Calculated properties

formula, space group, case, theory, remark, result
La4Si2O7Se3, I41/amd, "N on Se's site, site 4b at 0 0.25 0.38, in the growth that favours it most", r2SCAN with HSE06 band edges, further charges may be stable, defect formation energy of the 0 charge state for EF at the valence band edge 3.81 eV; defect formation energy of the -1 charge state for EF at the valence band edge 4.48 eV
Zr3GaO, Cmcm, "(100) surface, ending in Zr3GaO over Zr3GaO", r2SCAN, -, work function φ 3.2 eV